Computed values

formula & case & functional & remark & E_ads (negative for stable adsorption) [eV] \\
\hline
WF6 adsorbate on a fluorinated wz-ZnO(0001) slab with 5.6 bridging F per nm² & coverage 0.92 per nm², intact & rev-vdW-DF2//r2SCAN+rVV10 & not checked against measurements; the slab has an unscreened polarization field; at best metastable, as a reacted form is lower in r2SCAN+rVV10; a bond of the surface opens & -0.64 \\
Si2H6 adsorbed on single-layer WSe2 without a substrate & coverage 0.66 per nm², intact & RPBE-D3//r2SCAN+rVV10 & not checked against measurements & -0.38 \\